TaRu5Al4 (No. 2)
functional: mBEEF
average DOS within approximately ±0.4 eV of the Fermi level: 0.564 states/eV per atom